DFT results

* Mo₃WTe₄Se₄ [P3m1, #156]: r2SCAN+rVV10 shifted to the HSE06 gap long-wavelength limit of the optical refractive index n∞ 3.83, ε_inf 14.7, real refractive index (589 nm) 4.64, static electronic birefringence 0.804, birefringence Δn at 589 nm 1.057, photon energy at which the direct absorption coefficient reaches 1 μm⁻¹ 1.44 eV
* PbBa₂Te₃ [Immm, #71]: r2SCAN+rVV10 shifted to the HSE06 gap long-wavelength limit of the optical refractive index n∞ 2.82, ε_inf 7.95, real refractive index (589 nm) 3.55, static electronic birefringence 0.219, birefringence Δn at 589 nm 1.193, photon energy at which the direct absorption coefficient reaches 1 μm⁻¹ 2.21 eV
* Ge3P4 [P-43m]: r2SCAN shifted to the HSE06 gap long-wavelength limit of the optical refractive index n∞ 3.65, ε_inf 13.3, real refractive index (589 nm) 4.28, photon energy at which the direct absorption coefficient reaches 1 μm⁻¹ 1.18 eV, computed absorption threshold measured from the band-gap energy 0.41 eV, photon energy at which the direct absorption coefficient reaches 10 μm⁻¹ 1.99 eV
* SnFeF₄ [P2₁/c, #14]: r2SCAN+U shifted to the HSE06 gap long-wavelength limit of the optical refractive index n∞ 1.81, ε_inf 3.27, real refractive index (589 nm) 1.86, static electronic birefringence 0.007, birefringence Δn at 589 nm 0.007, νd 22
* K2VCl4F2 [C2/m]: r2SCAN+U+rVV10 shifted to the HSE06 gap long-wavelength limit of the optical refractive index n∞ 1.75, ε_inf 3.07, real refractive index (589 nm) 1.80, static electronic birefringence 0.092, birefringence Δn at 589 nm 0.114, νd 21
* EuNaRb₂Br₆ [Fm-3m, #225]: r2SCAN+rVV10 shifted to the HSE06 gap long-wavelength limit of the optical refractive index n∞ 1.82, ε_inf 3.31, real refractive index (589 nm) 1.66, photon energy at which the direct absorption coefficient reaches 1 μm⁻¹ 1.69 eV, computed absorption threshold measured from the band-gap energy 0.10 eV, photon energy at which the direct absorption coefficient reaches 10 μm⁻¹ 1.77 eV
* MoO₂IBr [Cc, #9]: r2SCAN+rVV10 shifted to the HSE06 gap long-wavelength limit of the optical refractive index n∞ 3.36, ε_inf 11.3, real refractive index (589 nm) 2.62, static electronic birefringence 1.470, birefringence Δn at 589 nm 0.022, photon energy at which the direct absorption coefficient reaches 1 μm⁻¹ 1.06 eV
* beta-Cu₇PSe₆: r2SCAN shifted to the HSE06 gap long-wavelength limit of the optical refractive index n∞ 3.16, ε_inf 10.0, real refractive index (589 nm) 3.66, photon energy at which the direct absorption coefficient reaches 1 μm⁻¹ 1.55 eV, computed absorption threshold measured from the band-gap energy 0.61 eV, photon energy at which the direct absorption coefficient reaches 10 μm⁻¹ 2.26 eV
* Cr₂MnZnF₈ [C2/m, #12]: r2SCAN+U shifted to the HSE06 gap long-wavelength limit of the optical refractive index n∞ 1.54, ε_inf 2.36, real refractive index (589 nm) 1.55, static electronic birefringence 0.039, birefringence Δn at 589 nm 0.050, νd 41
* Mo₂Ca₂SrBa₃O₁₂ [P-4m2, #115]: r2SCAN shifted to the HSE06 gap long-wavelength limit of the optical refractive index n∞ 2.13, ε_inf 4.55, real refractive index (589 nm) 2.21, static electronic birefringence 0.000, birefringence Δn at 589 nm 0.000, νd 18
* NiSr₂F₆ [P4₂/mnm, #136]: r2SCAN+U shifted to the HSE06 gap long-wavelength limit of the optical refractive index n∞ 1.45, ε_inf 2.11, real refractive index (589 nm) 1.46, static electronic birefringence 0.022, birefringence Δn at 589 nm 0.023, νd 85
* CsLuSe2 [P63/mmc]: r2SCAN+rVV10 shifted to the HSE06 gap long-wavelength limit of the optical refractive index n∞ 2.31, ε_inf 5.34, real refractive index (589 nm) 2.45, static electronic birefringence 0.054, birefringence Δn at 589 nm 0.075, νd 12
* Rb3NpF7 [Cm]: r2SCAN shifted to the HSE06 gap long-wavelength limit of the optical refractive index n∞ 1.43, ε_inf 2.04, real refractive index (589 nm) 1.44, static electronic birefringence 0.006, birefringence Δn at 589 nm 0.006, νd 84
* C₂₆H₃₄Br₂N₂ [P-1, #2]: r2SCAN+rVV10 shifted to the HSE06 gap long-wavelength limit of the optical refractive index n∞ 1.71, ε_inf 2.92, real refractive index (589 nm) 1.74, static electronic birefringence 0.241, birefringence Δn at 589 nm 0.268, νd 34
* NaGeVSe₃ [P2₁/m, #11]: r2SCAN+rVV10 shifted to the HSE06 gap long-wavelength limit of the optical refractive index n∞ 3.72, ε_inf 13.9, real refractive index (589 nm) 3.47, static electronic birefringence 1.150, birefringence Δn at 589 nm 1.100, photon energy at which the direct absorption coefficient reaches 1 μm⁻¹ 0.29 eV
* Li3Co3(PO4)4 [P1]: r2SCAN+U shifted to the HSE06 gap long-wavelength limit of the optical refractive index n∞ 1.89, ε_inf 3.56, real refractive index (589 nm) 2.04, static electronic birefringence 0.088, birefringence Δn at 589 nm 0.121, photon energy at which the direct absorption coefficient reaches 1 μm⁻¹ 2.51 eV
* Ga₂CdTe₂Se₂ [C2, #5]: r2SCAN+rVV10 shifted to the HSE06 gap long-wavelength limit of the optical refractive index n∞ 2.76, ε_inf 7.64, real refractive index (589 nm) 3.14, static electronic birefringence 0.061, birefringence Δn at 589 nm 0.121, photon energy at which the direct absorption coefficient reaches 1 μm⁻¹ 2.16 eV
* Pu(NO2)3 [R3m]: r2SCAN shifted to the HSE06 gap long-wavelength limit of the optical refractive index n∞ 1.82, ε_inf 3.29, real refractive index (589 nm) 1.86, static electronic birefringence 0.098, birefringence Δn at 589 nm 0.112, νd 21
* SrAgSbSe3 [P21/m]: r2SCAN+rVV10 shifted to the HSE06 gap long-wavelength limit of the optical refractive index n∞ 3.19, ε_inf 10.1, real refractive index (589 nm) 3.94, static electronic birefringence 0.190, birefringence Δn at 589 nm 0.532, photon energy at which the direct absorption coefficient reaches 1 μm⁻¹ 1.54 eV
* WHCl₆ [P-1, #2]: r2SCAN+U+rVV10 shifted to the HSE06 gap long-wavelength limit of the optical refractive index n∞ 2.22, ε_inf 4.95, real refractive index (589 nm) 2.52, static electronic birefringence 0.335, birefringence Δn at 589 nm 0.622, photon energy at which the direct absorption coefficient reaches 1 μm⁻¹ 1.50 eV
* ordered Rb₁.₅Li₀.₅Se [Ibam, #72]: r2SCAN+rVV10 shifted to the HSE06 gap long-wavelength limit of the optical refractive index n∞ 1.93, ε_inf 3.71, real refractive index (589 nm) 2.04, static electronic birefringence 0.056, birefringence Δn at 589 nm 0.085, νd 9.1
* SnPbI₄ [C2/m, #12]: r2SCAN+rVV10 shifted to the HSE06 gap long-wavelength limit of the optical refractive index n∞ 2.55, ε_inf 6.49, real refractive index (589 nm) 2.79, static electronic birefringence 0.053, birefringence Δn at 589 nm 0.080, photon energy at which the direct absorption coefficient reaches 1 μm⁻¹ 2.83 eV
* Rb₃HoP₂O₈ [P-3m1, #164]: r2SCAN shifted to the HSE06 gap long-wavelength limit of the optical refractive index n∞ 1.62, ε_inf 2.62, real refractive index (589 nm) 1.63, static electronic birefringence 0.010, birefringence Δn at 589 nm 0.011, νd 69
* Nb₃SI₃Cl₄ [P3m1, #156]: r2SCAN+rVV10 shifted to the HSE06 gap long-wavelength limit of the optical refractive index n∞ 2.75, ε_inf 7.58, real refractive index (589 nm) 2.79, static electronic birefringence 0.562, birefringence Δn at 589 nm 0.047, photon energy at which the direct absorption coefficient reaches 1 μm⁻¹ 1.66 eV
* LuBr3 [C2/m]: r2SCAN+rVV10 shifted to the HSE06 gap long-wavelength limit of the optical refractive index n∞ 1.89, ε_inf 3.56, real refractive index (589 nm) 1.93, static electronic birefringence 0.028, birefringence Δn at 589 nm 0.032, νd 30
* KRbAs₂S₄ [C2, #5]: r2SCAN+rVV10 shifted to the HSE06 gap long-wavelength limit of the optical refractive index n∞ 2.34, ε_inf 5.47, real refractive index (589 nm) 2.57, static electronic birefringence 0.818, birefringence Δn at 589 nm 1.151, photon energy at which the direct absorption coefficient reaches 1 μm⁻¹ 2.74 eV
* RbCl [Pm-3m]: r2SCAN+rVV10 shifted to the HSE06 gap long-wavelength limit of the optical refractive index n∞ 1.64, ε_inf 2.69, real refractive index (589 nm) 1.66, νd 52, photon energy at which the direct absorption coefficient reaches 1 μm⁻¹ 6.61 eV, computed absorption threshold measured from the band-gap energy 0.11 eV; vs expt.: RbCl (NaCl type, Fm-3m): refractive index 1.494 (at 589 nm, 291 K); RbCl (rock-salt, Fm-3m): electronic permittivity 2.19 (square of optical refractive index)
* BaGeSe2 [Pmc21]: r2SCAN+rVV10 shifted to the HSE06 gap long-wavelength limit of the optical refractive index n∞ 2.90, ε_inf 8.40, real refractive index (589 nm) 3.06, static electronic birefringence 0.489, birefringence Δn at 589 nm 0.822, photon energy at which the direct absorption coefficient reaches 1 μm⁻¹ 1.41 eV
* ZnSr₂Se₃ [Pnma, #62]: r2SCAN+rVV10 shifted to the HSE06 gap long-wavelength limit of the optical refractive index n∞ 2.36, ε_inf 5.55, real refractive index (589 nm) 2.49, static electronic birefringence 0.009, birefringence Δn at 589 nm 0.011, νd 13
* GaNa₂RbI₄ [P2/m, #10]: r2SCAN+rVV10 shifted to the HSE06 gap long-wavelength limit of the optical refractive index n∞ 1.99, ε_inf 3.97, real refractive index (589 nm) 2.08, static electronic birefringence 0.047, birefringence Δn at 589 nm 0.060, νd 15
* Ge₂SeI₂ [R-3m, #166]: r2SCAN+rVV10 shifted to the HSE06 gap long-wavelength limit of the optical refractive index n∞ 3.62, ε_inf 13.1, real refractive index (589 nm) 4.81, static electronic birefringence 0.317, birefringence Δn at 589 nm 0.834, photon energy at which the direct absorption coefficient reaches 1 μm⁻¹ 1.75 eV
* Ba₂TeCl₂ [P-3m1, #164]: r2SCAN+rVV10 shifted to the HSE06 gap long-wavelength limit of the optical refractive index n∞ 1.98, ε_inf 3.93, real refractive index (589 nm) 2.06, static electronic birefringence 0.022, birefringence Δn at 589 nm 0.030, νd 17